Within DFT-HSE06, interstitial C near the interface of SiO2 on 4H-SiC(1-100) (0.9 Å into the 4H-SiC from interface 1, bonded to 3 C at charge +2, bonded to 3 C + 1 Si at charge -2) (remark: one site in one model) is found to have a total spin magnetization in charge state +2 of 0.00 μ_B, a length of the shortest bond formed by the C atom, with C, in the +2 charge state of 1.466 Å and an IAO-based partial atomic charge on C at total charge +2 of 0.18 e. (V_O + H) near the interface of GaN(0001) with overlying HfO2 (GaN(0001)/a-HfO2, Ga face, interface 1, distance 0.8 Å into a-HfO2) was studied in DFT-HSE06 (remark: one site in one model; the passivant doesn't stay bonded at the defect), where its total spin magnetization in charge state +3 equals 0.00 μ_B, its minimum bond length at the H atom (H–O bond), charge state +3 equals 0.976 Å and its IAO-based partial atomic charge on H at total charge +3 equals 0.39 e. Within DFT-HSE06, an N vacancy near the interface of Si2N2O on Si(001) (4.3 Å into the amorphous Si2N2O from interface 1, at a site bonded to 3 Si) (remark: one site in one model) is found to have a total spin magnetization in charge state 0 of 1 μ_B, a shortest Si–Si internuclear distance across the vacancy with defect charge q = 0 of 2.33 Å and a maximum on-site spin moment from Hirshfeld partitioning, on Si, charge state 0 of 0.43 μ_B. Within DFT-HSE06, the V_GaH_2 complex near the Al2O3/GaN(0001) interface (in the GaN, 0.8 Å away from interface 1 with Al2O3, gallium face (0001)) (remark: one site in one model) is found to have a total spin magnetization in charge state -1 of 0.00 μ_B. Within DFT-HSE06, a V_O–N pair near the monoclinic HfO2(001)/amorphous SiO2 heterointerface (2.5 Å from interface 1 in m-HfO2) (remark: one site in one model) is found to have a total spin magnetization in charge state +5 of 0.00 μ_B, a minimum bond length at the N atom (N–O bond), charge state +5 of 1.229 Å and an IAO-based partial atomic charge on N at total charge +5 of 0.34 e. Within r2SCAN+rVV10, one N2 molecule on free-standing pristine graphene (chemisorbed) (remark: bonds of the sheet break open; one such state, which may not be the lowest) is found to have a total magnetic moment of 0.00 μ_B. a Ga vacancy near the GaN(0001)/Al2SiO5 interface (depth 1.5 Å in GaN, interface 2 = N-polar (000-1) GaN meeting Al2SiO5, 4 N nearest neighbours) was studied in DFT-HSE06 (remark: one site in one model; the defect moves or rebonds away from this site), where its total spin magnetization in charge state +2 equals 1 μ_B, its shortest N–N internuclear distance across the vacancy with defect charge q = +2 equals 1.42 Å and its maximum on-site spin moment from Hirshfeld partitioning, on N, charge state +2 equals 0.57 μ_B. Within DFT-HSE06, C replacing O, plus added H, near the interface of an amorphous HfO2 layer on amorphous InGa3Zn2O8 (0.1 Å into the a-HfO2 from interface 1) (remark: one site in one model; the passivant doesn't stay bonded at the defect) is found to have a total spin magnetization in charge state +3 of 0.00 μ_B. one nitrogen atom on free-standing monolayer hexagonal BN with a 21.8° tilt boundary made of pentagons and heptagons, with B–B bonds (final site on arrival from beneath the relaxed defect, whose faces are inequivalent and one called upper) was studied in rev-vdW-DF2 on r2SCAN+rVV10 geometries, where its total magnetic moment equals 1 μ_B. nitrogen on the oxygen site near the interface of SiO2 on polar-face GaN (amorphous SiO2 on GaN(000-1) (N face), interface no. 2, 6.0 Å from the interface into the SiO2, site with 2 Si nearest neighbours) was studied in DFT-HSE06 (remark: one site in one model), where its total spin magnetization in charge state -1 equals 0.00 μ_B, its minimum bond length at the N atom (N–Si bond), charge state -1 equals 1.615 Å and its IAO-based partial atomic charge on N at total charge -1 equals -1.25 e. interstitial O near the Al2O3/Al0.25Ga0.75N(0001) interface (4.8 Å into the Al0.25Ga0.75N from interface 1, the Ga face, (0001), of Al0.25Ga0.75N against Al2O3, bonded to 2 Al + 2 Ga at charge +2, bonded to 3 Al at charge -2) was studied in DFT-HSE06 (remark: one site in one model; the defect moves or rebonds away from this site), where its total spin magnetization in charge state -2 equals 0.00 μ_B, its minimum bond length at the O atom (O–Al bond), charge state -2 equals 1.733 Å and its IAO-based partial atomic charge on O at total charge -2 equals -0.91 e. Within DFT-r2SCAN, interstitial La in Si-rich a-SiN:H (13 at.% H) (q = +3, average of the lowest-energy sites of the cells) (remark: the glass is a bond-switching model) is found to have a net spin moment of 0.0 μ_B. oxygen interstitial near the heterointerface of an amorphous Al2O3 film on amorphous InGaZn4O7 (0.7 Å into the amorphous Al2O3 from interface 1, bonded to 1 Al + 3 Zn at charge +1, bonded to 1 Al + 1 Ga + 1 Zn at charge -2) was studied in DFT-HSE06 (remark: one site in one model), where its total spin magnetization in charge state -1 equals 1 μ_B, its minimum bond length at the O atom (O–Al bond), charge state -1 equals 1.786 Å, its IAO-based partial atomic charge on O at total charge -1 equals -0.96 e and its maximum on-site spin moment from Hirshfeld partitioning, on O, charge state -1 equals 0.46 μ_B. a near-interface hydrogen interstitial in a-Al2O3/bixbyite-In2O3(001) (site 2.3 Å deep in the bixbyite In2O3 from interface 1, bound to 1 O (charge +1) or to 2 In (charge -1)) was studied in DFT-HSE06 (remark: one site in one model; its depth differs with its charge), where its total spin magnetization in charge state -1 equals 0.00 μ_B, its minimum bond length at the H atom (H–In bond), charge state -1 equals 1.854 Å and its IAO-based partial atomic charge on H at total charge -1 equals -0.22 e. one carbon atom on free-standing monolayer hexagonal BN with a Stone–Wales defect (final site on arrival from beneath the relaxed defect, whose faces are inequivalent and one called upper) was studied in HSE06-D3(BJ) on r2SCAN+rVV10 geometries (remark: bonds of the sheet break open; the atom heals the defect), where its total magnetic moment equals 2 μ_B and its computed zone-center energy gap in a periodic sheet of 72 atoms equals 2.47 eV. an O vacancy with 2 N in place of 2 O beside it near the interface of amorphous SiO2 on amorphous InGaZnO4 (0.3 Å into the amorphous SiO2 from interface 1) was studied in DFT-HSE06 (remark: one site in one model; involves a charge at which two N have bonded as N2 or its anion), where its total spin magnetization in charge state +2 equals 0.00 μ_B.